DFT results

According to DD-r2SCANH with spin-orbit coupling, RhAlO3 (#160) has an Eg^dir − Eg (DD-r2SCANH) of 0.06 eV.
According to DD-r2SCANH with spin-orbit coupling, Ag2InAlTe4 (I-4) has an Eg^dir − Eg (DD-r2SCANH) of 0.00 eV.
According to DD-r2SCANH with spin-orbit coupling, Al2MgGe2O8 (#64) has an Eg^dir − Eg (DD-r2SCANH) of 0.08 eV.
According to DD-r2SCANH, KCl3 (Pbca) has an Eg^dir − Eg (DD-r2SCANH) of 0.07 eV.
At the DD-r2SCANH with spin-orbit coupling level, In3CaP3 (#156) shows an Eg^dir − Eg (DD-r2SCANH) of 0.00 eV.
At the DD-r2SCANH with spin-orbit coupling level, ZnMg2AsN (#123) shows an Eg^dir − Eg (DD-r2SCANH) of 0.15 eV.
According to DD-r2SCANH with spin-orbit coupling, Pb2(BO3)I (P321) has an Eg^dir − Eg (DD-r2SCANH) of 0.17 eV.
At the DD-r2SCANH with spin-orbit coupling level, Li2SeI6 (#12) shows an Eg^dir − Eg (DD-r2SCANH) of 0.00 eV.
According to DD-r2SCANH with spin-orbit coupling, Al2HgO4 (#227) has an Eg^dir − Eg (DD-r2SCANH) of 0.00 eV.
According to DD-r2SCANH with spin-orbit coupling, LuCoB2O6 (#148) has an Eg^dir − Eg (DD-r2SCANH) of 0.22 eV.
According to DD-r2SCANH with spin-orbit coupling, Y2BeO4 (Pnma) has an Eg^dir − Eg (DD-r2SCANH) of 0.00 eV.
At the DD-r2SCANH with spin-orbit coupling level, SrLiN (#62) shows an Eg^dir − Eg (DD-r2SCANH) of 0.03 eV.